Simulation summary

Within HSE06, a Ga substitutional on Cu (GaCu) (site 1 of 2) in kesterite-type Cu<sub>2</sub>Se<sub>4</sub>SnZn (substituted fraction x = 1/8) (remark: doubtful) is found to have a substitution energy E<sub>sub</sub> of 1.41 eV. Within PBEsol, a Mg substitutional on Hf (MgHf) in Hf<sub>2</sub>S in P6<sub>3</sub>/mmc, No. 194 (substituted fraction x = 1/16) is found to have a substitution energy E<sub>sub</sub> of 0.77 eV. Within r2SCAN, Al substituting for Cd (next to 4 Te) in Cd3Hg2STe4 in P1 (1 in 9) (remark: doubtful) is found to have a substitution energy E<sub>sub</sub> of 0.55 eV. Within HSE06, Mo substituting for Al in Zr3AlC2 MAX phase in P63/mmc (1 in 6) (remark: doubtful: it includes the strain energy of another functional's geometry) is found to have a substitution energy E<sub>sub</sub> of 2.56 eV. Within PBEsol, an In substitutional on Y (InY) in OSc<sub>4</sub>Y in Cmcm, No. 63 (substituted fraction x = 1/4) (remark: doubtful: it relaxed to a cell whose proportions differ from the given one's by over 8%) is found to have a substitution energy E<sub>sub</sub> of -1.13 eV. Within SG4, a Ta substitutional on Zr (TaZr) in Se<sub>4</sub>SnZr in Pmn2<sub>1</sub>, No. 31 (substituted fraction x = 1/4) (remark: doubtful: it includes the strain energy of another functional's geometry) is found to have a substitution energy E<sub>sub</sub> of 1.28 eV. A Fe substitutional on Sn (FeSn) in thoreaulite (O<sub>6</sub>SnTa<sub>2</sub>) (substituted fraction x = 1/4) was studied in PBEsol, where its substitution energy E<sub>sub</sub> equals 1.87 eV. Within optB88-vdW, Lu substituting for Sc in LaScP in I4/mmm (1 in 10) (remark: doubtful: it includes the strain energy of another functional's geometry) is found to have a substitution energy E<sub>sub</sub> of 0.30 eV. Within HSE06, a Cl substitutional on O (ClO) in Bi<sub>2</sub>O<sub>2</sub>Te in I4/mmm, No. 139 (substituted fraction x = 1/10) (remark: doubtful: it includes the strain energy of another functional's geometry) is found to have a substitution energy E<sub>sub</sub> of 2.36 eV. A Ru substitutional on Zr (RuZr) in GeO<sub>4</sub>Zr in C2/c, No. 15 (substituted fraction x = 1/4) was studied in MS2 (remark: doubtful: it includes the strain energy of another functional's geometry), where its substitution energy E<sub>sub</sub> equals 9.93 eV. Within r2SCAN, a vanadium substitutional on Nb in C<sub>8</sub>MoNb<sub>2</sub>Ta<sub>5</sub> in C2/m, No. 12 (substituted fraction x = 1/4) is found to have a substitution energy E<sub>sub</sub> of 0.42 eV. Within AM05, a Ba substitutional on Ta (BaTa) in ferroelectric LiO<sub>3</sub>Ta (substituted fraction x = 1/8) (remark: doubtful: it includes the strain energy of another functional's geometry) is found to have a substitution energy E<sub>sub</sub> of 9.67 eV. Within HSE06, a Fe substitutional on vanadium (Fe<sub>V</sub>) (site 2 of 2) in AuC<sub>2</sub>SV<sub>4</sub> in P-6m2, No. 187 (substituted fraction x = 1/16) is found to have a substitution energy E<sub>sub</sub> of 3.23 eV. An In substitutional on Si (InSi) (site 2 of 5) in C<sub>6</sub>Si<sub>5</sub>Sn in Cm, No. 8 (substituted fraction x = 1/15) was studied in MACE-MPA-0 (machine-learned potential), where its substitution energy E<sub>sub</sub> equals 2.10 eV. Within HSE06, a Zr substitutional on Hf (ZrHf) (site 1 of 2) in AsC<sub>2</sub>Hf<sub>4</sub>Sb in P-6m2, No. 187 (substituted fraction x = 1/16) is found to have a substitution energy E<sub>sub</sub> of -0.12 eV. Within GAM, Ga substituting for Ge in GeBiTe3 in P-1 (1 in 6) (remark: doubtful: it includes the strain energy of another functional's geometry) is found to have a substitution energy E<sub>sub</sub> of -1.13 eV. Within r²SCAN+D3(BJ), a Cl substitutional on Se (ClSe) (site 3 of 3) in PtSSe<sub>3</sub>Ta in P3m1, No. 156 (substituted fraction x = 1/12) is found to have a substitution energy E<sub>sub</sub> of 0.28 eV. Within MACE-MPA-0 (machine-learned potential), a Pt substitutional on Pd (PtPd) in CaMgPd<sub>2</sub>Si<sub>2</sub> in P-3m1, No. 164 (substituted fraction x = 1/18) is found to have a substitution energy E<sub>sub</sub> of -0.58 eV. Within r²SCAN+D3(BJ)+SOC, Ge substituting for Si (5-fold site) in YIrSi3 in I4mm (1 in 15) (remark: doubtful: it includes the strain energy of another functional's geometry) is found to have a substitution energy E<sub>sub</sub> of 0.33 eV. Within r²SCAN+rVV10, a vanadium substitutional on Hf in B<sub>4</sub>HfTa in P6/mmm, No. 191 (substituted fraction x = 1/4) is found to have a substitution energy E<sub>sub</sub> of 1.30 eV. Within HSE06, a Se substitutional on Si (SeSi) in reidite (O<sub>4</sub>SiZr) in I4<sub>1</sub>/a, No. 88 (substituted fraction x = 1/4) is found to have a substitution energy E<sub>sub</sub> of 8.58 eV. A Se substitutional on I (SeI) in H<sub>4</sub>I<sub>2</sub>MgO<sub>2</sub> in C2/m, No. 12 (substituted fraction x = 1/6) was studied in HSE06, where its substitution energy E<sub>sub</sub> equals 1.96 eV. Within PET-OMat-S (machine-learned potential), a La substitutional on Ba (LaBa) in Ba<sub>2</sub>O<sub>6</sub>RuTi in Cmmm, No. 65 (substituted fraction x = 1/6) is found to have a substitution energy E<sub>sub</sub> of -2.10 eV. A Zn substitutional on Pd (ZnPd) in Al<sub>5</sub>PdY in P4/mmm, No. 123 (substituted fraction x = 1/4) was studied in HSE06, where its substitution energy E<sub>sub</sub> equals 3.11 eV. An Ir substitutional on Ru (IrRu) in CaO<sub>6</sub>RuSr<sub>2</sub> in P2<sub>1</sub>/c, No. 14 (substituted fraction x = 1/4) was studied in LDA (remark: doubtful: it includes the strain energy of another functional's geometry), where its substitution energy E<sub>sub</sub> equals 0.64 eV. Within SevenNet-0 (machine-learned potential), In substituting for Ge (site 7 of 9) in Sn2Ge9Si in P3m1 (1 in 36) is found to have a substitution energy E<sub>sub</sub> of 0.28 eV. Within r2SCAN, Ru substituting for Fe in Fe2Si3 in P-3m1 (1 in 18) is found to have a substitution energy E<sub>sub</sub> of -0.29 eV. A S substitutional on N (SN) (site 3 of 3) in Mo<sub>3</sub>N<sub>5</sub>Nb<sub>2</sub> in P-6m2, No. 187 (substituted fraction x = 1/20) was studied in MACE-MPA-0 (machine-learned potential), where its substitution energy E<sub>sub</sub> equals 1.14 eV. Within HSE06, a S substitutional on Br (SBr) (site 2 of 3) in Br<sub>6</sub>K<sub>2</sub>Te in P2<sub>1</sub>/c, No. 14 (substituted fraction x = 1/24) is found to have a substitution energy E<sub>sub</sub> of 2.19 eV. A Si substitutional on Ge (SiGe) in GeS<sub>2</sub> in I-42d, No. 122 (substituted fraction x = 1/16) was studied in MS-PBEl (remark: doubtful: it includes the strain energy of another functional's geometry), where its substitution energy E<sub>sub</sub> equals -0.97 eV. Within LDA, Sb substituting for N (site 2 of 4) in Ga5AlN4As2 in Cm (1 in 12) (remark: doubtful: it includes the strain energy of another functional's geometry) is found to have a substitution energy E<sub>sub</sub> of 1.52 eV. A Sn substitutional on Ti (SnTi) (site 1 of 2) in BiN<sub>2</sub>STi<sub>4</sub> in P-6m2, No. 187 (substituted fraction x = 1/16) was studied in r²SCAN+SOC, where its substitution energy E<sub>sub</sub> equals 6.21 eV.